The recoil ejection of H from the surface of H-terminated Si(100)-(2×1) (one H per dimer atom) after addition of 2.5 HF per nm² (kick along the outward normal to the H atom, which has 1 H-Si bond to the surface and lies 0.31 Å below the highest atom, 1.18 nm² cell at 0 K) was studied in r²SCAN molecular dynamics (remark: not checked against measurements), where its estimated asymptotic outward kinetic energy of H for an initial recoil energy of 3.707 eV equals 0.09 eV and its estimated asymptotic outward kinetic energy of H for an initial recoil energy of 5.215 eV equals 1.65 eV.